Calculated properties

| crystal | symmetry | theory | remark | result |
|---|---|---|---|---|
| CsNaBa2I4 | P21/c | r2SCAN+rVV10 | the crystal is unstable | ΔE for release of solid I 3.01 eV per I atom |
| LaTeI | R-3m | r2SCAN+D4 | the crystal is unstable | ΔE for release of solid I 1.50 eV per I atom |
| CsCa₃I₆ | P1̄, #2 | r2SCAN+rVV10 | the crystal is unstable | ΔE for release of solid I 2.50 eV per I atom |
| NbI₄ | Cmc2₁, #36 | r2SCAN+D4 | - | ΔE for release of solid I 0.35 eV per I atom |
| Rb2SrSbI | P4/nmm | optB86b-vdW | the crystal is unstable | ΔE for release of solid I 2.81 eV per I atom |
| InAlI4 | I41/a | optB86b-vdW | the crystal is unstable | ΔE for release of solid I 0.85 eV per I atom |
| Ra₃PtI₄ | P6₃/m, #176 | r2SCAN+rVV10 | the crystal is unstable | ΔE for release of solid I 2.15 eV per I atom |
| CsScI₃ | P6₃/mmc, #194 | rev-vdW-DF2 | - | ΔE for release of solid I 1.83 eV per I atom |
| La₆OsI₁₀ | P1̄, #2 | a search for the first decomposition (r2SCAN+rVV10), in part estimated by learned potentials | the crystal is unstable | ΔE for release of solid I 2.10 eV per I atom |
| Y₆PdI₁₀ | P1̄, #2 | r2SCAN+rVV10 | - | ΔE for release of solid I 2.23 eV per I atom; weight loss as iodine in the first decomposition step 26.6 % |
| K2Ta3I9 | C2/m | rev-vdW-DF2 | the crystal is unstable | ΔE for release of solid I 0.60 eV per I atom |
| Cs₆PtSeI₂ | P2₁/m, #11 | r2SCAN+rVV10 | the crystal is unstable | ΔE for release of solid I 3.26 eV per I atom |